DFT results

Within r2SCAN, LuHf2TaC4 (R-3m) (remark: the magnetic order is undecided) is found to have a largest local moment of 0.31 μB, a magnetization of 0.00 T, an unsigned degree of spin polarisation at EF of 0.00 % and an energy of the lowest non-ferromagnetic order relative to the ferromagnetic state of -2 meV per magnetic atom.